Computed values

formula	system	theory	remark	result
Ge(100)-(2×1), with one SH and one H on each dimer, and every SH on the same side of the row	etch step (*Ge)2(*GeH)Ge(SH) + HBr(g) → (*Ge)2GeBr(SH) + *GeH2 (HBr breaking the Ge-Ge dimer bond), at a site where one Ge atom starts bonded to S at 2.26, Ge at 2.45, Ge at 2.46, Ge at 2.50 Å, 1.28 nm² cell	HSE06-D3(BJ)//r2SCAN+rVV10	not checked against measurements	adsorption energy of the reactant in the initial state, negative when bound -0.40 eV; reaction energy relative to the separated reactants -0.12 eV; reaction energy from the separated reactants to the product, at the best site found -0.60 eV
α-cristobalite SiO₂(101) with a single-silanol density of 4.9 nm⁻²	reaction O-ZnMe* + NH3 → O-Zn(NH2)* + CH4 (co-reactant's ligand exchange; following O-H* + ZnMe2 → O-ZnMe* + CH4; the grafted Zn is bonded to one O of the surface), periodic cell with a 1.63 nm² cross section	HSE06-D3(BJ)//r2SCAN+rVV10	not checked against measurements	pre-reaction adsorption energy (negative = energetically favorable) -0.92 eV; final-state energy with the by-product desorbed, referenced to the isolated reactants -0.25 eV; energy of reaction ΔEr at the most favourable site studied (reactants and products both separated) -0.55 eV; reaction energy from isolated reactants to adsorbed products (before desorption) -0.36 eV; desorption energy of the gas-phase product 0.11 eV
F-Si(100) surface (2×1, 1 F on each dimer atom)	etch step CF3(g) → CF3 (on the site's neighbour Si), with none of the surface's bonds parted (the first reaction of CF3• near the Si-Si back bond of (*Si)2(*SiF)SiF), periodic slab with a lateral area of 1.18 nm²	HSE06-D3(BJ)//r2SCAN+rVV10 with a ωB97M-V cluster correction	not checked against measurements	energy of adsorption before reaction (negative = favourable) -0.19 eV; product energy relative to the separated reactants -0.06 eV